DFT results

compound & system & method & remark & transition-state level, with the zero of energy at the separated reactants [eV] & surface reaction barrier starting from the adsorbed state [eV] \\
\hline
amorphous SiO$_2$ surface with an OH density of 4.1 nm⁻² & reaction [C4H10O2Si]H* + Ru(EtCp)2 → [C4H10O2Si]Ru(EtCp)* + EtCpH (Ru(EtCp)2 = bis(ethylcyclopentadienyl)ruthenium) at a full inhibitor layer of butyltrihydroxysilane (bound by Si(nBu)(OH)3 + H* → SiC4H11O2* + H2O; 2.8 per nm²), less one molecule per cell,, 1.45 nm² of surface per supercell & rev-vdW-DF2//r2SCAN+rVV10 & not checked against measurements; an unconfirmed saddle; one patch of a glass that a learned potential made; the slab has a lower form & 1.12 & 2.09 \\